Simulation summary

r²SCAN gives the Ta-Ni-Zn compound Ta₂Ni₄Zn₃ (#164) an unscreened plasma frequency of 3.56 eV, a root-mean-square Fermi velocity of 3.10 ×10⁵ m/s, a ρ_0λ product of 13.1 ×10⁻¹⁶ Ω m², a smallest intraband plasma frequency of 3.50 eV, a largest principal value of ω_p of 3.68 eV and a ρλ product along the best axis of 12.5 ×10⁻¹⁶ Ω m². r²SCAN predicts that the Hf-Zn-Al compound Hf₃Zn₄Al₂ (#12) has an unscreened plasma frequency of 3.99 eV, a root-mean-square Fermi velocity of 5.21 ×10⁵ m/s, a ρ_0λ product of 17.2 ×10⁻¹⁶ Ω m², a smallest intraband plasma frequency of 3.17 eV, a largest principal value of ω_p of 5.15 eV and a ρλ product along the best axis of 12.0 ×10⁻¹⁶ Ω m². r²SCAN predicts that the Fe-Zn compound Fe₇Zn (#139) has an unscreened plasma frequency of 4.90 eV, a root-mean-square Fermi velocity of 4.17 ×10⁵ m/s, a ρ_0λ product of 11.2 ×10⁻¹⁶ Ω m², a smallest intraband plasma frequency of 4.84 eV, a largest principal value of ω_p of 4.92 eV and a ρλ product along the best axis of 10.8 ×10⁻¹⁶ Ω m². r²SCAN gives the Fe-V-Ga compound Fe₂VGa (#123) an unscreened plasma frequency of 1.87 eV, a root-mean-square Fermi velocity of 1.96 ×10⁵ m/s, a ρ_0λ product of 37.3 ×10⁻¹⁶ Ω m², a smallest intraband plasma frequency of 1.21 eV, a largest principal value of ω_p of 2.13 eV and a ρλ product along the best axis of 30.4 ×10⁻¹⁶ Ω m². r²SCAN gives the Zr-V-W compound Zr₂V₃W (#166) an unscreened plasma frequency of 3.61 eV, a root-mean-square Fermi velocity of 2.51 ×10⁵ m/s, a ρ_0λ product of 10.1 ×10⁻¹⁶ Ω m², a smallest intraband plasma frequency of 3.54 eV, a largest principal value of ω_p of 3.76 eV and a ρλ product along the best axis of 8.95 ×10⁻¹⁶ Ω m². r²SCAN gives the Ta-Pd-Al compound TaPd₅Al (#123) an unscreened plasma frequency of 2.94 eV, a root-mean-square Fermi velocity of 4.00 ×10⁵ m/s, a ρ_0λ product of 29.5 ×10⁻¹⁶ Ω m², a smallest intraband plasma frequency of 2.03 eV, a largest principal value of ω_p of 3.30 eV and a ρλ product along the best axis of 24.1 ×10⁻¹⁶ Ω m². r²SCAN gives ordered Ta₀.₅Nb₀.₅Cr₂ (#216) an unscreened plasma frequency of 4.07 eV, a root-mean-square Fermi velocity of 3.03 ×10⁵ m/s and a ρ_0λ product of 10.1 ×10⁻¹⁶ Ω m². r²SCAN+rVV10 predicts that Ba2 Bi3 Ge1 Pd4 (#115) has an unscreened plasma frequency of 4.21 eV, a root-mean-square Fermi velocity of 5.65 ×10⁵ m/s, a ρ_0λ product of 16.4 ×10⁻¹⁶ Ω m², a smallest intraband plasma frequency of 2.31 eV, a largest principal value of ω_p of 4.89 eV and a ρλ product along the best axis of 12.4 ×10⁻¹⁶ Ω m². r²SCAN predicts that the magnesium palladium copper antimonide Mg₂Pd₄CuSb (#166) has an unscreened plasma frequency of 4.91 eV, a root-mean-square Fermi velocity of 6.64 ×10⁵ m/s, a ρ_0λ product of 14.1 ×10⁻¹⁶ Ω m², a smallest intraband plasma frequency of 3.55 eV, a largest principal value of ω_p of 5.47 eV and a ρλ product along the best axis of 11.7 ×10⁻¹⁶ Ω m². r²SCAN gives the La-Ir-In compound La₄IrIn (#15) an unscreened plasma frequency of 1.90 eV, a root-mean-square Fermi velocity of 2.46 ×10⁵ m/s, a ρ_0λ product of 36.2 ×10⁻¹⁶ Ω m², a smallest intraband plasma frequency of 1.70 eV, a largest principal value of ω_p of 2.14 eV and a ρλ product along the best axis of 28.5 ×10⁻¹⁶ Ω m². r²SCAN predicts that the Hf-Co-Ga compound Hf₃Co₆Ga₂ (#229) has an unscreened plasma frequency of 2.23 eV, a root-mean-square Fermi velocity of 1.51 ×10⁵ m/s, a ρ_0λ product of 18.5 ×10⁻¹⁶ Ω m² and a spin polarisation of the current of 49 %. r²SCAN gives the barium gallium aluminum germanide BaGa₂AlGe (#44) an unscreened plasma frequency of 4.32 eV, a root-mean-square Fermi velocity of 7.91 ×10⁵ m/s, a ρ_0λ product of 22.7 ×10⁻¹⁶ Ω m², a smallest intraband plasma frequency of 2.24 eV, a largest principal value of ω_p of 5.40 eV and a ρλ product along the best axis of 15.6 ×10⁻¹⁶ Ω m².